## V_As near the Al<sub>2</sub>O<sub>3</sub>/As-terminated In<sub>0.5</sub>Ga<sub>0.5</sub>As(001) interface, 1.1 Å into the In0.5Ga0.5As from interface 1, the upper As-terminated (001) face of In0.5Ga0.5As against Al2O3, at a site bonded to 1 Al + 1 Ga + 1 In
TASK results
remark: one site in one model; one charge is only metastable; a charge may be bound only by the small cell; the same calculation in HSE06 missed its lab check
thermodynamic charge-state transition energy (0/-1) from the valence band top of In<sub>0.5</sub>Ga<sub>0.5</sub>As: 1.11 eV